{"formula": "ordered Sn0.5Si0.5O2", "sg": "Cmmm", "case": "(010) surface plane, 16.3 Å film", "xc": "HSE06@PBE", "E_vac − E_CBM [eV]": 5.43}